First-principles data

Compound; Space group; System; Functional; Remark; Result
PtCu; P-6m2; (11-20) surface, 6.8 Å film; PW91; -; calculated band-gap energy 0.00 eV
ordered MoS1.5Se0.5; P3m1; V_S (q = 0) (site 2 of 3), supercell of 24 atoms; PBE+D3(BJ); -; calculated HOMO-LUMO energy gap ΔE_HL 0.118 eV
In2GaAlAs4; R3m; Al_As (q = 0) (next to 1 Ga and 3 In), supercell of 32 atoms; BLYP; doubtful; "net spin magnetization integrated over the cell 0.201 Bohr magnetons; maximum local spin moment 0.014 Bohr magnetons"
Cs2CdPbF6; Fm-3m; V_Cd (q = 0), 40-atom supercell, elemental reference states; GGA-PBEsol; -; defect formation energy 4.74 eV